In<sub>2</sub>Au (Fm-3m), Ga dopant on an In site (GaIn), 1 in 16 | OFR2 (remark: doubtful) | density of states within about 0.4 eV of the Fermi energy: 0.312 states/eV per atom
Ni<sub>3</sub>Pd<sub>3</sub>Co<sub>2</sub> (Cm) | HISS (remark: doubtful: the cells may be in different spin or electronic states, so their differences needn't come from the stated change) | density of states within about 0.4 eV of the Fermi energy: 0.250 states/eV per atom | spin polarization near E<sub>F</sub>: -14.23 % | maximum local spin moment: 2.267 Bohr magnetons